{"compound": "BaLa17Sc6O36", "space_group": "P1", "system": "(1-10) surface", "method": "DFT (r2SCAN)", "surface energy [J/m²]": 0.99}
{"compound": "Ti₂CuGa (001)", "space_group": "P4/mmm", "method": "DFT-PBEsol", "surface energy [J/m²]": 2.25}
{"compound": "Tl2Cu2GeTe4", "space_group": "Ibam", "system": "(112) surface", "method": "DFT (r2SCAN)", "remark": "perhaps lowered by a distortion", "surface energy [J/m²]": 0.18}
{"compound": "Sc₅Si₄ (301)", "space_group": "Pnma", "method": "DFT-PBEsol", "surface energy [J/m²]": 1.51}
{"compound": "ZnFeGe₂O₆ (110)", "space_group": "C2/c", "method": "DFT (r2SCAN)", "surface energy [J/m²]": 0.86}
{"compound": "MnGa₇Al₂₄N₃₂ (011)", "space_group": "Cm", "method": "DFT (r2SCAN)", "remark": "may be polar", "surface energy [J/m²]": 2.26}
{"compound": "ScNiCu (001)", "space_group": "Imma", "system": "treated as non-magnetic", "method": "DFT (r2SCAN)", "surface energy [J/m²]": 1.81}
{"compound": "NaRhSe₂ (10-12)", "space_group": "P-3m1", "method": "r²SCAN+rVV10", "surface energy [J/m²]": 0.75}
{"compound": "KInO₂ (10-17)", "space_group": "R-3m", "method": "DFT (r2SCAN)", "surface energy [J/m²]": 0.71}
{"compound": "La3CdAlS7", "space_group": "P63", "system": "(11-21) surface", "method": "DFT (r2SCAN)", "surface energy [J/m²]": 0.71}
{"compound": "β-brass (CuZn)", "system": "(111)-oriented surface", "method": "r²SCAN+rVV10", "surface energy [J/m²]": 1.81}
{"compound": "ordered HgGeAs₁.₅P₀.₅ (11-1)", "space_group": "C2", "method": "r²SCAN+rVV10", "surface energy [J/m²]": 0.65}
{"compound": "ScMg₅Ga₂ (010)", "space_group": "Immm", "method": "r²SCAN+rVV10", "surface energy [J/m²]": 0.79}
{"compound": "BaGeTeO₆ (0001)", "space_group": "P-6c2", "method": "DFT (r2SCAN)", "surface energy [J/m²]": 0.95}
{"compound": "L21 LaAg₂In (110)", "method": "DFT (r2SCAN)", "surface energy [J/m²]": 0.98}
{"compound": "YGe2", "space_group": "Cmmm", "system": "(131) surface", "method": "DFT-PBEsol", "surface energy [J/m²]": 0.86}
{"compound": "MgCdGe2P4", "space_group": "I-4", "system": "(001) surface", "method": "DFT (r2SCAN)", "surface energy [J/m²]": 0.90}
{"compound": "Y₃IrO (132)", "space_group": "Cmcm", "method": "r²SCAN+rVV10", "surface energy [J/m²]": 1.27}
{"compound": "Sc₂Ti₃Si₄ (100)", "space_group": "P2₁/c", "method": "r²SCAN+rVV10", "surface energy [J/m²]": 1.95}
{"compound": "ordered Cd₀.₂Zn₀.₈Se (11-23)", "space_group": "R3m", "method": "r²SCAN+rVV10", "surface energy [J/m²]": 0.61}
{"compound": "Na2PdSe2", "space_group": "Cmc21", "system": "(021) surface", "method": "r²SCAN+rVV10", "surface energy [J/m²]": 0.50}
{"compound": "Cu16Hg7OsSi8Te24S8", "space_group": "Cm", "system": "(11-2) surface", "method": "r²SCAN+rVV10", "surface energy [J/m²]": 0.48}
{"compound": "NaSn₂Se₃ (105)", "space_group": "Immm", "method": "r²SCAN+rVV10", "surface energy [J/m²]": 0.38}
{"compound": "MgTi₄N₅ (010)", "space_group": "Immm", "method": "DFT (r2SCAN)", "surface energy [J/m²]": 1.43}
{"compound": "BiNiVO₅ (01-1)", "space_group": "P-1", "method": "r²SCAN+U", "surface energy [J/m²]": 0.67}
{"compound": "CaNi₄B (20-21)", "space_group": "P6/mmm", "system": "treated as non-magnetic", "method": "DFT-PBEsol", "surface energy [J/m²]": 2.01}
{"compound": "In₂AlSb₃ (100)", "space_group": "I-4m2", "method": "r²SCAN+rVV10", "surface energy [J/m²]": 0.61}
{"compound": "NaPt₂Ga₄ (011)", "space_group": "Pnma", "method": "DFT (r2SCAN)", "surface energy [J/m²]": 0.86}
{"compound": "BiCu3Ni4O12", "space_group": "Im-3", "system": "(301) surface", "method": "DFT (r2SCAN)", "surface energy [J/m²]": 1.32}
{"compound": "TmCuAl (11-20)", "space_group": "P-62m", "method": "DFT (r2SCAN)", "surface energy [J/m²]": 1.57}
{"compound": "BaPd₃Zn₂ (10-11)", "space_group": "P6/mmm", "method": "DFT (r2SCAN)", "surface energy [J/m²]": 1.14}
{"compound": "SrPtIn4", "space_group": "Cmcm", "system": "(100) surface", "method": "DFT (r2SCAN)", "surface energy [J/m²]": 0.81}